Calculated properties

Ca6Se3O2 (space group No. 12) (under biaxial strain of +1% in the (001) plane) was studied in vdW-DF2, where its atomic volume equals 24.3 Å³/atom.